Computed values

Calculations on a Bi atom occupying a Te lattice site (next to 1 Ag and 2 In) in AgIn4AlTe8 [#111] (1/16 substitution) with LDA (remark: doubtful) yield a total spin moment per cell of 0.270 μB and a largest local magnetic moment (spin contribution) of 0.044 μB. With PBEsol+DMFT, we obtain for a (101)-oriented film of CrAl4 (film thickness ca. 12 Å, Miller indices {215} in the underlying tetragonal lattice, Au substitution at the outermost Al positions) a theoretical band gap of 0.00 eV. Calculations on a Sr atom occupying a La lattice site in LaCu4In [#216] (1/4 substitution) with optPBE-vdW yield a substitution energy of 0.71 eV. With SevenNet-0 (machine-learned potential), we obtain for ZrRhAg2 [I4/mmm] a mean atomic volume of 17.5 Å³ per atom. Calculations on MgIrAgIn(1 1 0) surface [#216] (slab thickness = 9.1 Å) with r²SCAN (remark: doubtful) yield a work function Φ of 4.30 eV. Calculations on SrHfSb2 [R-3m] with r²SCAN yield a mean atomic volume of 30.1 Å³ per atom. With BEEF-vdW, we obtain for the (101) surface of Ti4FeRh [P4/mmm] (8.6 Å film) an average DOS within approximately ±0.2 eV of the Fermi level of 0.893 states/eV per atom. With EAM (force field), we obtain for the (11-20) surface of Co3CuAl2 [P3m1] (6.5 Å film) a surface formation energy of 1.68 J/m².